Computed values

When bismuth on the germanium site in La3PdGa3Ge2 [P-62m] (x_Bi = 16.7%) is calculated with PBEsol+DMFT, the largest screened d-shell local moment in the paramagnetic phase is 0.028 Bohr magnetons and the largest equal-time local magnetic moment of any d shell is 0.780 Bohr magnetons.
We ran PET-OMat-S (machine-learned potential) on Pt2InGa3 [Pn-3m] and found that its transverse wave speed cT in a polycrystalline solid is 1.473 km s⁻¹ and its θD from elastic constants is 183.8 K.